First-principles data

OH-terminated amorphous TiO2 (4.1 OH nm⁻²), tetrakis(dimethylamido)hafnium adsorbed on a full inhibitor layer of 3-hexyne (bound by hexyne + H* → C6H11*; 2.7 per nm²), less one molecule per cell,, 10 Pa gas pressure, 1.46 nm² cell by transition-state theory on rev-vdW-DF2//r²SCAN+rVV10 (remark: not checked against measurements; it binds more strongly between the inhibitors; one patch of a glass that a learned potential made; rates may be too high at low temperature; with estimated vibrations) -> log10(θ) at adsorption-desorption equilibrium for the intact molecule, 250 °C, reactions ignored -9.3
amorphous Al2O3 with 7.2 OH per nm², MoF6 adsorbed on a full inhibitor layer of (dimethylamino)trimethylsilane (bound by SiMe3(NMe2) + H* → SiC3H9* + C2H7N; 2.7 per nm²), 1.11 nm² cell, gas at 10 Pa by transition-state theory on rev-vdW-DF2//r²SCAN+rVV10 (remark: not checked against measurements; one patch of a glass that a learned potential made; the slab has a lower form; with estimated vibrations) -> log10(θ) at adsorption-desorption equilibrium for the intact molecule, 400 °C, reactions ignored -9.6
amorphous indium gallium zinc oxide with an atomic ratio of In:Ga:Zn = 10:1:1, In atom (neighbours O at 2.08, 2.10, 2.19, 2.19 and 2.20 Å; nearest metal Ga at 3.08 Å; 1.92 Å from the defect) at an O vacancy (charge +2; the missing O was bonded to 3 In; nearest metals In at 1.9 Å, In at 2.2 Å, In at 2.6 Å, In at 3.5 Å and In at 3.7 Å) by r²SCAN ΔSCF (remark: not checked against measurements; a learned potential made the glass; the structure isn't a minimum in HSE06; includes a lasting rearrangement of the glass; without the cell's charged background, about 0.2 eV higher per unit of positive charge) -> XPS chemical shift ΔE_b of the In 3d level relative to its mean in the defect-free film 0.19 eV
baddeleyite-type HfO2, Si-C pair (Si_Hf–C_O), charge +4, at a 3-fold site of O, C1 symmetry, local vibrational mode: the highest of 3, mainly a stretch of O-C by RPBE at r²SCAN's lattice (remark: its lab check passed, but had no case like this) -> harmonic frequency ω 1489 cm⁻¹
reaction CH3C(O)OOH + GeH(GeH3)2(SiH3) → CH3COOH + GeH(GeH3)(SiH3)(OGeH3) in aqueous solution, purely implicit solvation in pure water, undissociated molecules at 1 M by PBE0-D3(BJ)/SMD//B3LYP-D4 (remark: checked against only a few measurements) -> Gibbs free energy of reaction at 25 °C -317.5 kJ mol⁻¹
Ti2N (space group P42/mnm), vacancy-mediated migration of Mo, replacing titanium, with a titanium-site vacancy as its partner by DFT-r2SCAN (remark: not checked against measurements) -> impurity–vacancy binding energy (positive if attractive) 0.23 eV
amorphous SiO2 layer between (110)-oriented tungsten electrodes with an additional 1.8 oxygen atoms per square nanometre, model's 37 Si atoms bonded to four O in the amorphous SiO2 in a stack by PBEsol on r²SCAN geometries (remark: atoms' shifts narrowly missed their lab check; one small model of the interface; the stack has a lower, rebuilt form; the shift's zero is unsure by a few tenths of an eV; the frozen core made Si's shifts 12% too large in test molecules) -> mean silicon 2p core-level binding-energy shift (initial state) from the average over the amorphous SiO2 region 3 to 5.5 Å from the metal 0.02 eV, min. initial-state Si 2p BE shift vs. the mean BE in a-SiO2, 3–5.5 Å from the metal -0.22 eV, upper end of the range of initial-state Si 2p XPS shifts relative to the mean line 3 to 5.5 Å away from the metal in amorphous SiO2 0.29 eV
ligand detachment step [Al(N(CH3)2)(Me-amd)]_ad → [Al(N(CH3)2)]_ad + [Me-amd]_ad on the Al/Sc-terminated Al3Sc(111) slab, Me-amd: N,N'-dimethylacetamidinate by rev-vdW-DF2 (remark: this method missed its lab check; DFT didn't follow the whole path) -> transition-state energy relative to the adsorbed reactant 0.95 eV